Simulation summary

- ZnN4H8Br2 (space group C2/m), (001)-plane biaxial strain: -1%: DFT-r2SCAN electron effective mass 0.59 m_e
- barium strontium tin oxide BaSr2Sn3O9 (space group P4/mmm): vdW-DF-cx electron effective mass 0.17 m_e
- indium monoselenide, 2D sheet, under an in-plane biaxial strain of +0.75%: DFT (LDA) electron effective mass 0.16 m_e
- 2H-lead iodide, (0001)-plane biaxial strain: -2.4%: DFT (LDA) electron effective mass 0.27 m_e
- α-aluminum fluoride (space group R-3c): WC electron effective mass 0.60 m_e
- bismuth aluminum oxide Bi3AlO6 (space group R3): LDA (VWN) electron effective mass 1.26 m_e
- ZnHfTa2O8 (space group P2): DFT (LDA) electron effective mass 1.41 m_e
- Li2GeS3 (space group Cc), +1.12% shear strain between [001] and [010]: DFT (LDA) electron effective mass 0.52 m_e
- HfZrSi2O8 (space group I-4), uniaxial [001] strain of +2%: DFT-PBEsol electron effective mass 6.56 m_e
- cesium tetrabromomercurate (space group P2_1): DFT (LDA) electron effective mass 0.38 m_e
- Li3PS2Se2 (space group Fmm2), -4.5% uniaxial strain along [001]: rSCAN electron effective mass 0.60 m_e
- Ruddlesden-Popper strontium orthostannate (space group I4/mmm), under biaxial strain of +2% in the (001) plane, other dimensions fixed: DFT-PBEsol electron effective mass 0.35 m_e